We ran PBEsol on Cd3Y3Au2Ag (P-62m) and found that its energy of formation is -0.62 eV per atom.